DFT results

When BaSc(BO3)2 (C2/c) is calculated with r2SCAN, the O 2p orbital occupancy per atom is 4.9 and the centroid of the occupied O 2p PDOS (E_VBM = 0) is -2.49 eV. We ran r²SCAN+U on Li4CuWO6 (C2) and found that its Cu 3d orbital occupancy per atom is 9.2, its centroid of the occupied Cu 3d PDOS (E_VBM = 0) is -3.65 eV, its W 5d orbital occupancy per atom is 3.0, its centroid of the occupied W 5d PDOS (E_VBM = 0) is -5.12 eV, its O 2p orbital occupancy per atom is 5.1 and its centroid of the occupied O 2p PDOS (E_VBM = 0) is -3.03 eV. We ran r²SCAN+rVV10 on C7H7BrOS (P2_12_12_1) and found that its S 3p orbital occupancy per atom is 2.7, its centroid of the occupied S 3p PDOS (E_VBM = 0) is -4.67 eV, its Br 4p orbital occupancy per atom is 5.0 and its centroid of the occupied Br 4p PDOS (E_VBM = 0) is -2.33 eV. We ran r²SCAN+rVV10 on C13H10CuN2O6 (P-1) and found that its C 2p orbital occupancy per atom is 2.5, its centroid of the occupied C 2p PDOS (E_VBM = 0) is -5.56 eV, its O 2p orbital occupancy per atom is 4.7 and its centroid of the occupied O 2p PDOS (E_VBM = 0) is -3.98 eV. We ran r²SCAN+rVV10 on CaWO4·2H2O (C2/c) and found that its W 5d orbital occupancy per atom is 3.2, its centroid of the occupied W 5d PDOS (E_VBM = 0) is -3.11 eV, its O 2p orbital occupancy per atom is 4.9, its centroid of the occupied O 2p PDOS (E_VBM = 0) is -1.78 eV, its H 1s orbital occupancy per atom is 0.3 and its centroid of the occupied H 1s PDOS (E_VBM = 0) is -5.84 eV. We ran r2SCAN on Zr2Rh2Al (Immm) and found that its Zr 4d orbital occupancy per atom is 2.9, its occupied Zr 4d band center relative to the Fermi level is -2.39 eV, its Rh 4d orbital occupancy per atom is 8.3, its occupied Rh 4d band center relative to the Fermi level is -3.10 eV, its Al 3p orbital occupancy per atom is 2.2 and its occupied Al 3p band center relative to the Fermi level is -3.11 eV. We ran r2SCAN on Mg4Au5Bi (P4/mmm) and found that its Au 5d orbital occupancy per atom is 9.8, its occupied Au 5d band center relative to the Fermi level is -4.94 eV, its Bi 6s orbital occupancy per atom is 1.9, its occupied Bi 6s band center relative to the Fermi level is -10.99 eV, its Bi 6p orbital occupancy per atom is 3.3 and its occupied Bi 6p band center relative to the Fermi level is -3.37 eV. We ran r2SCAN on Y6SiP2S3 (C2/m) and found that its Y 4d orbital occupancy per atom is 2.0, its Si 3p orbital occupancy per atom is 3.2, its occupied Si 3p band center relative to the Fermi level is -1.84 eV, its P 3p orbital occupancy per atom is 4.0, its occupied P 3p band center relative to the Fermi level is -3.25 eV and its S 3p orbital occupancy per atom is 4.7. When Ba3Ga2NbO9 (P-3m1) is calculated with r2SCAN, the Ba 5p orbital occupancy per atom is 5.9, the occupied Ba 5p band center relative to the Fermi level is -10.03 eV, the Ga 4s orbital occupancy per atom is 0.5, the occupied Ga 4s band center relative to the Fermi level is -5.91 eV, the Ga 4p orbital occupancy per atom is 0.8 and the occupied Ga 4p band center relative to the Fermi level is -3.64 eV. We ran r²SCAN+rVV10 on Tl3MnAl2Te6 (C2/m) and found that its Tl 6s orbital occupancy per atom is 1.9, its occupied Tl 6s band center relative to the Fermi level is -5.23 eV, its Tl 6p orbital occupancy per atom is 1.2, its Mn 3d orbital occupancy per atom is 5.4, its occupied Mn 3d band center relative to the Fermi level is -3.41 eV and its Al 3p orbital occupancy per atom is 1.9. We ran r2SCAN on ZrPdAuZn (F-43m) and found that its Zn 3d orbital occupancy per atom is 10 and its occupied Zn 3d band center relative to the Fermi level is -7.43 eV. We ran r2SCAN on Sc5GaAl2 (I4/mcm) and found that its Sc 3d orbital occupancy per atom is 1.8, its occupied Sc 3d band center relative to the Fermi level is -1.18 eV, its Ga 4s orbital occupancy per atom is 1.3, its occupied Ga 4s band center relative to the Fermi level is -6.15 eV, its Ga 4p orbital occupancy per atom is 2.8 and its occupied Ga 4p band center relative to the Fermi level is -1.64 eV. When C12H10Br2Te (I4_1) is calculated with r²SCAN+rVV10, the C 2p orbital occupancy per atom is 3.1, the H 1s orbital occupancy per atom is 0.7, the centroid of the occupied H 1s PDOS (E_VBM = 0) is -5.20 eV, the Te 5s orbital occupancy per atom is 1.8, the centroid of the occupied Te 5s PDOS (E_VBM = 0) is -10.68 eV and the Te 5p orbital occupancy per atom is 3.1. When La2Rh4ZnAs3 (P-4m2) is calculated with r2SCAN, the Zn 3d orbital occupancy per atom is 9.9, the occupied Zn 3d band center relative to the Fermi level is -7.62 eV, the As 4s orbital occupancy per atom is 1.5, the occupied As 4s band center relative to the Fermi level is -12.03 eV, the As 4p orbital occupancy per atom is 3.5 and the occupied As 4p band center relative to the Fermi level is -4.31 eV. We ran r2SCAN on PbPt(SO4)2 (C2/m) and found that its Pb 6s orbital occupancy per atom is 2.0, its centroid of the occupied Pb 6s PDOS (E_VBM = 0) is -6.50 eV, its Pb 6p orbital occupancy per atom is 0.7, its centroid of the occupied Pb 6p PDOS (E_VBM = 0) is -5.55 eV, its Pt 5d orbital occupancy per atom is 8.4 and its centroid of the occupied Pt 5d PDOS (E_VBM = 0) is -1.35 eV. When RbCrP2SeS6 (C2) is calculated with r²SCAN+rVV10, the Rb 4p orbital occupancy per atom is 6.0, the centroid of the occupied Rb 4p PDOS (E_VBM = 0) is -10.16 eV, the Cr 3d orbital occupancy per atom is 4.7, the centroid of the occupied Cr 3d PDOS (E_VBM = 0) is -1.79 eV, the P 3p orbital occupancy per atom is 2.8 and the Se 4p orbital occupancy per atom is 4.3.